Calculated properties

When Al(NEt2)3 adsorbed on α-cristobalite SiO2(101) with 4.9 single silanols per nm² (coverage 0.61 per nm², reacted: AlC12H31N3 (with H from the surface, on O)) is calculated with RPBE-D3//r²SCAN+rVV10 (remark: the same calculation in r2SCAN+rVV10 missed its lab check; counts from the monomer, though the vapour can be largely dimers; other products may be lower), the ΔE_ads, reactive, from the gas phase (exothermic < 0) is -3.04 eV.